Calculated properties

* baddeleyite-type HfO₂, N interstitial (Nᵢ), charge +2, spin 1/2, about C1 symmetry, nucleus: O with 1 N at 1.35 Å and 3 Hf at 2.21 to 2.43 Å, 1.35 Å from the atom with the most spin: HSE06 smallest-magnitude principal value of the ¹⁷O hyperfine tensor 8.03 MHz, oxygen-17 hyperfine interaction tensor eigenvalue with the middle absolute value 10.4 MHz, ¹⁷O principal hyperfine coupling constant (largest in magnitude) -69.9 MHz, core-polarization contribution to the ¹⁷O isotropic hyperfine coupling constant 19.6 MHz
* alpha-quartz SiO₂, substitutional Fe on the Si site (Fe_Si), charge -1, spin 5/2, about C2 symmetry, nucleus: O with 1 Si at 1.58 Å and 1 Fe at 1.83 Å, 1.83 Å from the atom with the most spin, mean of 2 alike: HSE06 smallest-magnitude principal value of the ¹⁷O hyperfine tensor -11.8 MHz, oxygen-17 hyperfine interaction tensor eigenvalue with the middle absolute value -14.0 MHz, ¹⁷O principal hyperfine coupling constant (largest in magnitude) -18.3 MHz, core-polarization contribution to the ¹⁷O isotropic hyperfine coupling constant 4.09 MHz